DFT results

formula; symmetry; method; result
HfNi11P; C2/m; r2SCAN meta-GGA; "magnetisation 0.29 T; spin polarisation at Fermi level -55 %"
NaPu2Br6; R3; r2SCAN+U; magnetisation 0.39 T
Sr8P5; C2/m; r2SCAN+rVV10; "magnetisation 0.020 T; spin polarisation at Fermi level 59 %"
C₁₂H₂₀CoN₆O₈S₂; C2/m, No. 12; r2SCAN+rVV10; magnetisation 0.070 T
Ca₂LaMn₃O₉; Pnma, No. 62; r2SCAN+U; "magnetisation 0.71 T; spin polarisation at Fermi level 100 %"
LuNi₇O₁₂; Im3̄, No. 204; r2SCAN+U; "magnetisation 0.44 T; spin polarisation at Fermi level 100 %"
KCdPaCl₆; P3̄1c, No. 163; r2SCAN+rVV10; magnetisation 0.084 T
Ti₃V₂W(PO₄)₆; R3, No. 146; r2SCAN+U; magnetisation 0.10 T
Co₁₃Ga₃; Amm2, No. 38; r2SCAN meta-GGA; "magnetisation 1.38 T; spin polarisation at Fermi level -35 %"
Rb₂U₂VSe₆; C2/m, No. 12; r2SCAN+rVV10; "magnetisation 0.24 T; spin polarisation at Fermi level 100 %"
FrCoFeF₆; Imma, No. 74; r2SCAN+U; magnetisation 0.16 T
Y2Mn17C3; R3; r2SCAN meta-GGA; "magnetisation 0.078 T; spin polarisation at Fermi level 0.0 %"
Cr₂NbV₃(PO₄)₆; P1, No. 1; r2SCAN+U; magnetisation 0.052 T
WMo3Fe8; P3m1; r2SCAN meta-GGA; "magnetisation 1.59 T; spin polarisation at Fermi level -1 %"
LiCaPuCl₆; P3̄1c, No. 163; r2SCAN+rVV10; magnetisation 0.25 T
PdPt₂Au; R3̄m, No. 166; r2SCAN meta-GGA; "magnetisation 0.15 T; spin polarisation at Fermi level -38 %"